crystal	system	functional	total magnetic moment per cell [Bohr magnetons]	highest spin moment of any atom [Bohr magnetons]
enargite-type Cu3PSe4	point defect Mo_P, 1 out of 4	r2SCAN+rVV10	1	0.856